First-principles data

Calculations on the (110) Al1 Ni1 V1 surface [P4mm, no. 99] (slab: large) with BEEF-vdW, on RPBE's structures yield a H adsorption energy (BEEF-vdW) of -0.61 eV, an OH adsorption energy (BEEF-vdW) of -1.57 eV and a ΔΔE_ads(H − OH) from DFT with BEEF-vdW of 0.97 eV. With r2SCAN, we obtain for Al3 Ti4 [P6/mmm, no. 191] a net spin moment of 0.00 Bohr magnetons per atom.